Calculated properties

Task: estimate the r²SCAN result for the (11-22) surface plane of gallium sesquioxide (Ga₂O₃) [P6₃/mmc, No. 194].
Answer: surface energy 1.43 J/m2

Q: What does r²SCAN give for the (100) surface of AlSiCN [Pmn21]?
A: The surface energy is 2.59 J/m2.

Q: What does r²SCAN give for the BaPdPtIn₂ (113) surface [P4/nmm, No. 129]?
A: The surface energy is 0.82 J/m2.

Task: estimate the r²SCAN result for the (001) surface plane of ditantalum pentoxide (Ta₂O₅) [C2/c, No. 15].
Answer: surface energy 0.90 J/m2

Task: estimate the r2SCAN+U+rVV10 result for the TaVO₅ (100) surface [P2₁/c, No. 14].
Answer: surface energy 0.48 J/m2

Q: What does r²SCAN give for the ordered In₁.₅Ga₀.₅O₃ (12-32) surface [R-3, No. 148]?
A: The surface energy is 1.40 J/m2.

Task: estimate the r²SCAN result for the (101) surface of TiWBC [Cmcm].
Answer: surface energy 2.38 J/m2

Q: What does r²SCAN give for the TiW₇ (312) surface [P4/mmm, No. 123]?
A: The surface energy is 3.66 J/m2.

Task: estimate the r2SCAN+rVV10 result for the CsTh₂As₂P (0001) surface [P-3m1, No. 164] (another termination) (remark: may be polar).
Answer: surface energy 0.91 J/m2

Task: estimate the r²SCAN result for the (110) surface of Na3VO4 [I-42m] (remark: may be polar).
Answer: surface energy 1.42 J/m2

Task: estimate the r2SCAN+D4 result for the (001) surface of LaC7 [C2/m].
Answer: surface energy 0.22 J/m2

Q: What does r²SCAN give for the (211) surface plane of rubidium cyanate (RbOCN) [Ima2, No. 46]?
A: The surface energy is 0.20 J/m2.

Task: estimate the r²SCAN result for the SnSiO₃ (100) surface [P2₁/c, No. 14].
Answer: surface energy 0.36 J/m2

Task: estimate the r2SCAN+rVV10 result for the Cu₆Ga₆Te₅Se₇ (201) surface [P1, No. 1].
Answer: surface energy 0.57 J/m2

Task: estimate the r2SCAN+rVV10 result for the NaMgAl₁₃Te₂₀ (10-1) surface [P1, No. 1].
Answer: surface energy 0.34 J/m2

Q: What does r²SCAN give for the (021) surface of Y3Pd [Pnma]?
A: The surface energy is 1.13 J/m2.

Q: What does r2SCAN+rVV10 give for the (102) surface of defect chalcopyrite HgGa2S4 [I-4]?
A: The surface energy is 0.66 J/m2.

Task: estimate the r²SCAN result for the Hf₂WC₃ (10-10) surface [P6₃/mmc, No. 194].
Answer: surface energy 2.74 J/m2

Task: estimate the r²SCAN result for the Y₄O₅Te (01-12) surface [P-3m1, No. 164].
Answer: surface energy 0.65 J/m2

Q: What does r²SCAN give for the NaMnAlO₄ (010) surface [Pmmn, No. 59]?
A: The surface energy is 0.62 J/m2.

Q: What does r²SCAN give for the BiMg₂VO₆ (221) surface [Cmcm, No. 63]?
A: The surface energy is 0.84 J/m2.

Task: estimate the r²SCAN result for the Ca₅Si₂N₆ (20-1) surface [C2/m, No. 12].
Answer: surface energy 1.16 J/m2

Q: What does r²SCAN give for the HgScO₂ (11-2) surface [P2/m, No. 10]?
A: The surface energy is 0.55 J/m2.

Task: estimate the r²SCAN result for the Mn₂Os₃Si (11-20) surface [P-62m, No. 189].
Answer: surface energy 2.23 J/m2